First-principles data

Formula	Symmetry	Method	Result	expt.
La₃CuSnS₇	P6₃	r2SCAN meta-GGA	V/N 24 Å³/atom	-
AlVO₄	Fd3̄m	HSE06 hybrid DFT	calculated band gap 4.4 eV	-
wurtzite MgS	-	DFT (PBEsol)	ΔEf -1.4 eV per atom	MgS (Fm-3m): formation enthalpy = -346 kJ/mol (298.15 K)
BiCuO2	P21/m	r2SCAN+D4	ΔEf -1.0 eV per atom	-